Calculated properties

Ge4SiSn3 (P3m1, no. 156), -3.6% biaxial strain in the (11-20) plane
functional: PBEsol
calculated E_gap: 0.00 eV

Hg6S5Se (P3m1, no. 156)
functional: Stillinger-Weber (force field)
bulk modulus B0: 65 GPa

GePt2Si (P4mm, no. 99)
functional: PBE
remark: doubtful: it includes the strain energy of another functional's geometry
heat of formation: -0.46 eV/atom

AlCu2Ni (F-43m, no. 216), on the lattice of Cu2NiSn
functional: PBE
average nearest-neighbour interatomic distance: 2.629 Å
average of the 8 shortest interatomic distances from the Al site: 2.629 Å

C2N4Ti3V3 (C2/m, no. 12), +1.2% biaxial strain in the (001) plane
functional: PET-OMat-S (machine-learned potential)
cell volume per atom: 9.5 Å3/atom

BInNSb (P3m1, no. 156)
functional: r2SCAN
cell volume per atom: 17.4 Å3/atom

Na2CdSnSe4 (C2/m), -1.5% biaxial strain in the (010) plane
functional: LDA
remark: doubtful: the gap is so narrow that the bands may be crossed or inverted
calculated minimum vertical band gap: 0.350 eV

HfO8Ti2Zr (C2/m, no. 12), +1% biaxial strain in the (100) plane
functional: r2SCAN
calculated minimum vertical band gap: 2.562 eV

1T-hafnium diselenide (P-3m1, no. 164)
functional: LDA
cell volume per atom: 23.2 Å3/atom

ZrVN2 (P4/mmm)
functional: PBE
remark: not the ground state
aggregate compressional wave velocity VP: 8.000 km s⁻¹
polycrystalline shear wave velocity: 4.632 km s⁻¹
Debye temperature from elastic constants: 692.3 K

RuPt2NiGe4 (Pm), -4.5% uniaxial strain along [010]
functional: PET-OMat-S (machine-learned potential)
cell volume per atom: 15.6 Å3/atom

Hf2O8SiZr (P-4m2, no. 115), at 1.5 GPa
functional: GLLB-SC
calculated E_gap: 4.33 eV

Co3F10K (Pma2, no. 28)
functional: r2SCAN
largest local magnetic moment (spin contribution): 3.190 μ_B

Mg3O5Zn2 (R-3m, no. 166), at 4 GPa
functional: HSE06
calculated minimum vertical band gap: 4.157 eV

AlV (P4/mmm, no. 123)
functional: r2SCAN
cell volume per atom: 14.2 Å3/atom

TaTe8V (P422, no. 89), +2.4% biaxial strain in the (110) plane
functional: SevenNet-l3i5 (machine-learned potential)
cell volume per atom: 31.9 Å3/atom